Q: What does r2SCAN meta-GGA give for a native silicon interstitial (Si_{i}) in C49 hafnium disilicide in Cmcm?
A: The Si binding energy (one added atom) is -3.68 eV, the effective volume of one added silicon atom is 14.5 Å³ and the change in total cell magnetisation on addition of one silicon atom is 0.00 μ_B.

Task: estimate the r2SCAN meta-GGA result for interstitial Si in V2GaC in P63/mmc.
Answer: Si binding energy (one added atom) -2.60 eV, effective volume of one added silicon atom 12.8 Å³ and change in total cell magnetisation on addition of one silicon atom 0.00 μ_B

Task: estimate the r2SCAN meta-GGA result for interstitial Si in ScPd15Cu4 in P4/mmm.
Answer: Si binding energy (one added atom) 0.44 eV, effective volume of one added silicon atom 22.3 Å³ and change in total cell magnetisation on addition of one silicon atom 0.00 μ_B

Task: estimate the r2SCAN meta-GGA result for interstitial Si in YZr5N4 in C2/m.
Answer: Si binding energy (one added atom) -0.10 eV, effective volume of one added silicon atom 16.0 Å³ and change in total cell magnetisation on addition of one silicon atom 0.00 μ_B

Task: estimate the r2SCAN meta-GGA result for interstitial Si in Fe8Pt in I4/mmm (remark: with the framework broken).
Answer: Si binding energy (one added atom) -2.86 eV

Q: What does DFT (PBEsol) give for interstitial Si in Sc2GeN in P63/mmc?
A: The Si binding energy (one added atom) is -0.76 eV, the effective volume of one added silicon atom is 12.4 Å³ and the change in total cell magnetisation on addition of one silicon atom is 0.00 μ_B.

Q: What does r2SCAN meta-GGA give for a native silicon interstitial (Si_{i}) in Hf4N3Si in P63/mmc (remark: with the framework broken)?
A: The Si binding energy (one added atom) is -0.44 eV.

Q: What does r2SCAN+rVV10 give for silicon at an interstitial site (Si_{i}) in PbTe3 in P4/mmm?
A: The Si binding energy (one added atom) is -0.38 eV, the effective volume of one added silicon atom is 98.9 Å³ and the change in total cell magnetisation on addition of one silicon atom is 0.00 μ_B.

Task: estimate the r2SCAN+rVV10 result for interstitial Si in In3Te2 in R-3m.
Answer: Si binding energy (one added atom) -1.67 eV, effective volume of one added silicon atom 28.9 Å³ and change in total cell magnetisation on addition of one silicon atom 0.00 μ_B

Task: estimate the r2SCAN meta-GGA result for silicon at an interstitial site (Si_{i}) in Hf3NZn3 in Fd-3m (remark: with the framework broken).
Answer: Si binding energy (one added atom) -2.42 eV

Q: What does r2SCAN meta-GGA give for silicon at an interstitial site (Si_{i}) in BaNb7O9 in P4/mmm?
A: The Si binding energy (one added atom) is -4.28 eV, the effective volume of one added silicon atom is 20.3 Å³ and the change in total cell magnetisation on addition of one silicon atom is 0.00 μ_B.

Task: estimate the r2SCAN meta-GGA result for interstitial Si in MnP-type NiSi in Pnma (remark: with one Ni atom pushed out of its site, with the framework broken).
Answer: Si binding energy (one added atom) -2.47 eV

Q: What does r2SCAN meta-GGA give for interstitial Si in TiIrO4 in Cmmm?
A: The Si binding energy (one added atom) is 2.90 eV, the effective volume of one added silicon atom is 15.6 Å³ and the change in total cell magnetisation on addition of one silicon atom is 2.19 μ_B.

Q: What does r2SCAN meta-GGA give for silicon at an interstitial site (Si_{i}) in N4ZnZr8 in I4/m?
A: The Si binding energy (one added atom) is -0.14 eV, the effective volume of one added silicon atom is 18.6 Å³ and the change in total cell magnetisation on addition of one silicon atom is 0.00 μ_B.

Task: estimate the r2SCAN meta-GGA result for silicon at an interstitial site (Si_{i}) in N4YZr3 in Pm-3m (remark: with one N atom pushed out of its site).
Answer: Si binding energy (one added atom) -5.24 eV and effective volume of one added silicon atom 25.5 Å³

Q: What does r2SCAN+U give for silicon at an interstitial site (Si_{i}) in Ba2FeO6U in Fm-3m?
A: The Si binding energy (one added atom) is -0.75 eV, the effective volume of one added silicon atom is 43.7 Å³ and the change in total cell magnetisation on addition of one silicon atom is -4 μ_B.

Task: estimate the r2SCAN meta-GGA result for silicon at an interstitial site (Si_{i}) in InMg2N4Sb in Pmn21 (remark: with the framework broken).
Answer: Si binding energy (one added atom) -3.02 eV

Task: estimate the r2SCAN meta-GGA result for silicon at an interstitial site (Si_{i}) in HfOZr4 in C2/c.
Answer: Si binding energy (one added atom) -0.12 eV, effective volume of one added silicon atom 18.3 Å³ and change in total cell magnetisation on addition of one silicon atom 0.00 μ_B

Q: What does r2SCAN meta-GGA give for interstitial Si in gamma-Ca2SiO4 in Pnma?
A: The Si binding energy (one added atom) is -4.95 eV, the effective volume of one added silicon atom is 16.1 Å³ and the change in total cell magnetisation on addition of one silicon atom is 0.00 μ_B.

Task: estimate the r2SCAN meta-GGA result for interstitial Si in WCo7 in P-6m2 (remark: with one W atom pushed out of its site, with the framework broken).
Answer: Si binding energy (one added atom) -0.94 eV

Q: What does r2SCAN meta-GGA give for a native silicon interstitial (Si_{i}) in Pd9Si2 in Pnma?
A: The Si binding energy (one added atom) is 1.57 eV, the effective volume of one added silicon atom is 13.9 Å³ and the change in total cell magnetisation on addition of one silicon atom is 0.00 μ_B.

Q: What does r2SCAN meta-GGA give for silicon at an interstitial site (Si_{i}) in Hf5N4Sc in C2/m?
A: The Si binding energy (one added atom) is -0.95 eV, the effective volume of one added silicon atom is 16.4 Å³ and the change in total cell magnetisation on addition of one silicon atom is 0.00 μ_B.

Task: estimate the r2SCAN meta-GGA result for silicon at an interstitial site (Si_{i}) in BaGdO2 in R-3m (remark: with one O atom pushed out of its site).
Answer: Si binding energy (one added atom) -2.87 eV and effective volume of one added silicon atom 34.9 Å³

Q: What does r2SCAN+rVV10 give for silicon at an interstitial site (Si_{i}) in Sn5Te7 in C2/m?
A: The Si binding energy (one added atom) is -0.54 eV, the effective volume of one added silicon atom is 45.6 Å³ and the change in total cell magnetisation on addition of one silicon atom is 0.00 μ_B.